| formula | symmetry | functional | net magnetic moment μ [Bohr magnetons per atom] |
|---|---|---|---|
| Cr2SbS2 | #11 | DFT-r2SCAN | 0.00 |
| GdBaO2 | #166 | DFT-r2SCAN | 0.00 |
| MnAg7F12 | #2 | r²SCAN+U | 0.10 |
| Ir2Mn | #62 | DFT-r2SCAN | 0.00 |
| VPtSe5 | #63 | r²SCAN+rVV10 | 0.00 |
| Ni6Ir2Ge | P-1 | DFT-r2SCAN | 0.40 |
| In2Y6O | #225 | DFT-r2SCAN | 0.39 |
| GaTh | #62 | DFT-r2SCAN | 0.17 |
| In2AuBa4 | #139 | DFT-r2SCAN | 0.09 |
| Ag5In2F12 | C2/m | DFT-r2SCAN | 0.05 |
| Ni6VSi | #123 | DFT-r2SCAN | 0.05 |
| TcTl2I2Cl4 | #12 | r²SCAN+rVV10 | 0.00 |